Computed values

* amorphous SiO2 with 4.1 OH per nm², band of the Si-O stretch of OH bonded to Si (mixed with the motion of the slab's own bonds; the higher in wavenumber of 2 such; one mode per cell) at the reacting site before the step O-H* + O-Si(nPr)Cl2* → (O)2Si(nPr)Cl* + HCl (earlier: Si(nPr)Cl3 binds at O-H and loses Cl as HCl), 1.5 nm² cell: r2SCAN+rVV10 (remark: not checked against measurements; one small patch, and a learned potential made the glass) infrared intensity (per cell, field normal to the surface) 91 km/mol